DFT results

compound; space group; system; functional; remark; result
tetragonal Sc2PdZn intermetallic; P4/mmm; -; r2SCAN; -; "density of states N(E) averaged over approximately EF ± 0.4 eV 0.644 states/eV per atom; highest Γ-point phonon frequency of the simulation cell 251.7 1/cm"
monoclinic CoSiP2; C2; -; HSE06; -; density of states N(E) averaged over approximately EF ± 0.4 eV 0.339 states/eV per atom
TiNbAl2; Pmn21; -; PBEsol; -; "density of states N(E) averaged over approximately EF ± 0.4 eV 0.672 states/eV per atom; polycrystalline shear modulus in the Voigt-Reuss-Hill approximation 73.55 GPa; Young's modulus E in the Hill approximation 187.3 GPa; highest Γ-point phonon frequency of the simulation cell 361.7 1/cm; excess enthalpy over a mechanical mixture of Pnma TiAl and Pnma NbAl -6.019 meV atom⁻¹; Voigt-Reuss-Hill Poisson ratio ν_VRH 0.273"
orthorhombic TaVSn2 intermetallic; Imm2; -; r2SCAN; -; "density of states N(E) averaged over approximately EF ± 0.4 eV 0.617 states/eV per atom; highest Γ-point phonon frequency of the simulation cell 285.4 1/cm; excess enthalpy over a mechanical mixture of P6/mmm VSn and P6/mmm TaSn 20.81 meV atom⁻¹"
orthorhombic cobalt manganese nickel boride Co2MnNiB2; Fmm2; -; HSE06; -; "density of states N(E) averaged over approximately EF ± 0.4 eV 0.148 states/eV per atom; DOS spin polarization near EF 49.90 %; largest atomic spin magnetic moment 3.631 Bohr magnetons; excess enthalpy over a mechanical mixture of Fmmm CoNiB and Fmmm CoMnB -142.7 meV atom⁻¹"
trigonal Sc3HfAl8 intermetallic; P3m1; -; BEEF-vdW; -; density of states N(E) averaged over approximately EF ± 0.4 eV 0.547 states/eV per atom
tetragonal Sc10CuAu intermetallic; I4/mmm; -; HSE06; -; "density of states N(E) averaged over approximately EF ± 0.4 eV 0.746 states/eV per atom; DOS spin polarization near EF 22.22 %; largest atomic spin magnetic moment 0.836 Bohr magnetons"
CoRhIn2O8; P-1; -; r2SCAN; -; "density of states N(E) averaged over approximately EF ± 0.4 eV 0.390 states/eV per atom; DOS spin polarization near EF -55.77 %; highest Γ-point phonon frequency of the simulation cell 696.9 1/cm; largest atomic spin magnetic moment 1.033 Bohr magnetons; excess enthalpy over a mechanical mixture of P21/c RhInO4 and P21/c CoInO4 -4.321 meV atom⁻¹"
orthorhombic ordered Zr2Si0.5Ge0.5; Imma; -; PBEsol; -; "density of states N(E) averaged over approximately EF ± 0.4 eV 0.697 states/eV per atom; polycrystalline shear modulus in the Voigt-Reuss-Hill approximation 59.93 GPa; Young's modulus E in the Hill approximation 155.3 GPa; Voigt-Reuss-Hill Poisson ratio ν_VRH 0.295; aggregate compressional wave velocity VP 5.557 km s⁻¹; aggregate shear-wave velocity VS 2.995 km s⁻¹"
TaNb2N3; P63mc; -; vdW-DF-cx; -; density of states N(E) averaged over approximately EF ± 0.4 eV 0.325 states/eV per atom
Ta6C5; C2/m; +2% biaxial strain in the (001) plane; HSE06; -; "density of states N(E) averaged over approximately EF ± 0.4 eV 0.271 states/eV per atom; E(ε) − E(0) 16.11 meV atom⁻¹; average in-plane normal stress (+ tensile, − compressive) 10.56 GPa"
tetragonal Mo2RuIr5Al4 intermetallic; I4/mmm; -0.8% uniaxial strain along [100]; HSE06; -; "density of states N(E) averaged over approximately EF ± 0.4 eV 0.206 states/eV per atom; E(ε) − E(0) 1.089 meV atom⁻¹; uniaxial stress σ (positive in tension) -3.225 GPa"
rhombohedral copper nickel tin antimonide Cu4Ni2Sn3Sb3; R32; -; r2SCAN; -; density of states N(E) averaged over approximately EF ± 0.4 eV 0.384 states/eV per atom
hexagonal MoPt3 intermetallic; P63/mmc; -; r2SCAN; -; "density of states N(E) averaged over approximately EF ± 0.4 eV 0.736 states/eV per atom; highest Γ-point phonon frequency of the simulation cell 201.8 1/cm"
monoclinic Nb6C5; -; -; PBEsol; -; density of states N(E) averaged over approximately EF ± 0.4 eV 0.349 states/eV per atom
tetragonal MnIr3 intermetallic; P4/mmm; -; PBEsol; not the ground state; "density of states N(E) averaged over approximately EF ± 0.4 eV 0.997 states/eV per atom; largest atomic spin magnetic moment 2.312 Bohr magnetons"
BaSrAu4Ag2Zn4; C2/m; at 1.5 GPa; HSE06; -; density of states N(E) averaged over approximately EF ± 0.4 eV 0.306 states/eV per atom
monoclinic ordered Hf0.25Ti0.75S0.75Se1.25; Pm; -; r2SCAN+D3(BJ); -; density of states N(E) averaged over approximately EF ± 0.4 eV 0.218 states/eV per atom
Ta3NbTi2C6; P3m1; -; PBEsol; -; "density of states N(E) averaged over approximately EF ± 0.4 eV 0.310 states/eV per atom; polycrystalline shear modulus in the Voigt-Reuss-Hill approximation 227.6 GPa; Young's modulus E in the Hill approximation 549.0 GPa; single-crystal elastic constant C11 610.4 GPa; single-crystal elastic constant C12 146.4 GPa; single-crystal elastic constant C13 181.7 GPa"
cubic ordered NbRhSb0.25P0.75; P-43m; -; r2SCAN+rVV10; -; density of states N(E) averaged over approximately EF ± 0.4 eV 0.819 states/eV per atom
orthorhombic Pt2Rh3Au4 intermetallic; Fmm2; -; LDA; doubtful; density of states N(E) averaged over approximately EF ± 0.4 eV 1.383 states/eV per atom
monoclinic Cu2Ag2In intermetallic; Cm; -; r2SCAN+D4; -; "density of states N(E) averaged over approximately EF ± 0.4 eV 0.266 states/eV per atom; excess enthalpy over a mechanical mixture of I4/m Ag4In and I4/m Cu4In 68.65 meV atom⁻¹"
orthorhombic ordered TiRh2Si0.5Ge0.5; Cmmm; -; HSE06; -; "density of states N(E) averaged over approximately EF ± 0.4 eV 0.188 states/eV per atom; polycrystalline shear modulus in the Voigt-Reuss-Hill approximation 92.46 GPa; Young's modulus E in the Hill approximation 245.8 GPa; highest Γ-point phonon frequency of the simulation cell 369.3 1/cm; Voigt-Reuss-Hill Poisson ratio ν_VRH 0.329; aggregate compressional wave velocity VP 6.274 km s⁻¹"
tetragonal V2MnRu2Ir intermetallic; I4/mmm; -; r2SCAN; not the ground state; "density of states N(E) averaged over approximately EF ± 0.4 eV 0.776 states/eV per atom; DOS spin polarization near EF 41.82 %; highest Γ-point phonon frequency of the simulation cell 275.1 1/cm; largest atomic spin magnetic moment 3.965 Bohr magnetons"